[transition-state theory with Eckart tunneling on CCSD(T)//ωB97X-D3(BJ)] vapor-phase SiF2 insertion into a bond of Ti(CH3)Cl3 producing Ti(SiF2CH3)Cl3 (remark: the same calculation in ωB97M-V missed its lab check on rates; may be far slower at low pressure; its basis overbinds saddles with such heavy atoms, so the barrier is probably too low): log₁₀[k_∞(100 °C)/(cm³ molec⁻¹ s⁻¹)] = -16.2, log₁₀[k_∞(200 °C)/(cm³ molec⁻¹ s⁻¹)] = -15.8, log₁₀[k_∞(300 °C)/(cm³ molec⁻¹ s⁻¹)] = -15.5, log₁₀[k_∞(400 °C)/(cm³ molec⁻¹ s⁻¹)] = -15.3
[rev-vdW-DF2] Y_Mo-V_Te defect pair in a free-standing 2H-MoTe2 monolayer (remark: its spin or shape changed in this method; not checked against measurements): binding energy (neutral pair from neutral constituents, positive means attraction) = 0.77 eV